First-principles data

We ran HSE06 on r2SCAN+rVV10 geometries on wurtzite AlN with 8.33% Zn and 8.33% Zr on the cation sublattice (uniform switching path through layered-hexagonal, (0001) film, ε_biax = +3%, one quasirandom Al40Zn4Zr4N48 cell) (remark: not checked against measurements) and found that its ferroelectric switching barrier is 171.6 meV per formula unit.